DFT results

the reaction N2H4* → 2 NH2* on Ru(0001) precovered with 2.9 PF3 per nm², 1.02 nm² cell; optB88-vdW//rev-vdW-DF2 (remark: not checked against measurements); reaction energy at infinite separation of the adsorbed species: -1.51 eV
CH3OH* → CH3O* + H* on Ir(111) precovered with 2.9 CH2CHCH2/nm², 1.03 nm² of surface per periodic cell; rev-vdW-DF2 (remark: not checked against measurements); reaction energy at infinite separation of the adsorbed species: -0.10 eV
bond scission in adsorbed PF3 yielding PF2* + F* on the Ni/Si termination of NiSi(010) (Miller indices for b < a < c); rev-vdW-DF2 (remark: not checked against measurements); reaction energy at infinite separation of the adsorbed species: -1.08 eV
reaction Ru(CH3C(O)CHC(CH2)O)(acac)2* → Ru(acac)2* + CH3C(O)CHC(CH2)O* on Al/Ru-terminated RuAl(110), acac: acetylacetonate; rev-vdW-DF2 (remark: this method puts whole depositions too far uphill); reaction energy at infinite separation of the adsorbed species: -0.77 eV
uncovered Rh(111) surface, reaction SiMe3(NMe2) → SiMe3* + NMe2* (dissociative adsorption), cell cross-section 0.99 nm² parallel to the surface; RPBE//r2SCAN+rVV10 (remark: not checked against measurements; its electronic state is in doubt; r2SCAN+rVV10's magnetism here may be an artefact); reaction energy ΔE, separated reactants → product, at the most favorable site found: 0.33 eV
SiO2 (amorphous, low density), reaction Si-O + NH3 → Si-NH2 + H-O of one molecule with one Si-O bond, one scissile bond of 1.63 Å selected for a low-lying transition state, with 4 O around the target Si and 2 Si around the leaving O, whose other bond is at 125° to it; r2SCAN on r2SCAN+rVV10 geometries (remark: the same calculation in r2SCAN+rVV10 missed its lab check on reaction energies; the glass is a bond-switching model); reaction energy relative to the gas-phase molecule and the pristine glass (negative = exothermic): 0.39 eV
reaction HfH(cyclo[CCHCHCHCH])CpCl* → HfH(cyclo[CCHCHCHCH])(Cp)* + Cl* on Hf/N-terminated HfN(100); r2SCAN+rVV10//rev-vdW-DF2 (remark: this method puts whole depositions too far uphill); reaction energy at infinite separation of the adsorbed species: 0.00 eV
the reaction MoBr* → Mo* + Br* on Si-terminated hexagonal MoSi2(10-11); optB88-vdW//rev-vdW-DF2 (remark: this method puts whole depositions too far uphill; the surface itself rearranges); reaction energy at infinite separation of the adsorbed species: 0.69 eV
dissociation of adsorbed SiH2Br2 into SiH2Br* and Br* on Si-terminated Mo5Si3(110); RPBE//rev-vdW-DF2 (remark: not checked against measurements); reaction energy at infinite separation of the adsorbed species: -0.99 eV
AlH(CH3)2I* → Al(CH3)2I* + H* on Al/Cu-terminated θ-CuAl2(101); r2SCAN+rVV10//rev-vdW-DF2 (remark: this method puts whole depositions too far uphill; a bond is so stretched that an adsorbate may be little more than its pieces; an adsorbate has partly split); reaction energy at infinite separation of the adsorbed species: 0.05 eV
reaction Al(N(CH3)2)2(Me-amd)* → Al(N(CH3)2)2* + Me-amd* on Al-terminated NiAl(100), Me-amd: N,N'-dimethylacetamidinate; RPBE//rev-vdW-DF2 (remark: this method puts whole depositions too far uphill); reaction energy at infinite separation of the adsorbed species: -0.41 eV
Mo(acac)2* + O* → Mo(CH3C(O)CHC(CH2)O)(acac)* + OH* on Mo(111), acac: acetylacetonate; RPBE//rev-vdW-DF2 (remark: this method puts whole depositions too far uphill); reaction energy at infinite separation of the adsorbed species: 0.23 eV
SiBr3N(CH3)2* → SiBr2N(CH3)2* + Br* on the Si/Ti-terminated C54-TiSi2(131) surface (lattice parameters a < b < c); optB88-vdW//rev-vdW-DF2 (remark: not checked against measurements; a bond is so stretched that an adsorbate may be little more than its pieces); reaction energy at infinite separation of the adsorbed species: -2.37 eV
a-In2O3, reaction In-O + H2 → In-H + H-O of one molecule with one In-O bond, for one 2.13 Å bond chosen for a low-energy transition state, attacked In bonded to 5 O, leaving O bonded to 4 In at 102°, 112° and 141° to that bond; PBE0-D3(BJ) on r2SCAN+rVV10 geometries (remark: the same calculation in r2SCAN+rVV10 missed its lab check on reaction energies; a learned potential made the glass; other bonds change too; the search is unsure in glasses with a metal; reducing the cations instead may be far more favourable; includes a lasting rearrangement of the glass); reaction energy relative to the gas-phase molecule and the pristine glass (negative = exothermic): 0.28 eV
Si3H8* → SiH3SiH2SiH2* + H* on Si-terminated IrSi(011) (b < a < c) with 7.6 Si nm⁻² preadsorbed, 1.57 nm² of surface per periodic cell; rev-vdW-DF2 (remark: not checked against measurements); reaction energy at infinite separation of the adsorbed species: -0.99 eV
SiBr2Cl2* dissociation to SiBrCl2* + Br* over Si-terminated HfSi(210) (lattice constants b < c < a); rev-vdW-DF2 (remark: not checked against measurements); reaction energy at infinite separation of the adsorbed species: -2.31 eV